Calculated properties

According to r2SCAN, TaNb3P8 (P1) has a heat of formation of -0.76 eV atom⁻¹.
At the r2SCAN level, LiFeHfTiO6 (R3) shows a max. atomic spin moment ms of 4.003 μB.